First-principles data

## reaction Ir(C2H4)2(acac)* → Ir(C2H4)2* + acac* on Ir(111) precovered with 11.2 Al per nm², 1.61 nm² cell, acac: acetylacetonate
harmonic transition-state theory on rev-vdW-DF2 results
remark: this method missed its lab check on clean surfaces' barriers; the surface itself rearranges; the search may have missed a lower arrangement of the layer; DFT didn't follow the whole path; may be too fast, as any rise to the separated fragments isn't counted
log10 of the reaction probability per collision from the gas (300 °C): 0.0

## MoO2Cl2* → MoO2Cl* + Cl* on Mo(110) precovered with 7.1 CO/nm², cell cross-section 1.12 nm^2
harmonic transition-state theory on optB88-vdW//rev-vdW-DF2 results
remark: the same calculation in rev-vdW-DF2 missed its lab check on clean surfaces' barriers; may be too fast, as any rise to the separated fragments isn't counted
log10 of the reaction probability per collision from the gas (300 °C, if the layer doesn't block it): 0.0

## the reaction Ru(cymene)(chd)* → Ru(chd)* + cymene* on Ru(0001) precovered with 3.8 NH per nm², 1.59 nm² cell, chd: 1,3-cyclohexadiene, cymene: p-cymene
harmonic transition-state theory on rev-vdW-DF2 results
remark: this method missed its lab check on clean surfaces' barriers; any barrier to entering the layer is left out; DFT didn't follow the whole path; the saddle is mainly another motion than the bond's breaking; may be too fast, as any rise to the separated fragments isn't counted
log10 of the reaction probability per collision from the gas (300 °C, if the layer doesn't block it): -4.5

## AlH3(N(CH3)3)* → AlH3* + N(CH3)3* on Rh(111) precovered with 9.9 F per nm², cell cross-section 1.01 nm^2
harmonic transition-state theory on r2SCAN+rVV10//rev-vdW-DF2 results
remark: the same calculation in rev-vdW-DF2 missed its lab check on clean surfaces' barriers; the energy of spin polarization is rev-vdW-DF2's; any barrier to entering the layer is left out; the slab's lower magnetic state isn't used; may be too fast, as any rise to the separated fragments isn't counted
log10 of the reaction probability per collision from the gas (300 °C, if the layer doesn't block it): 0.0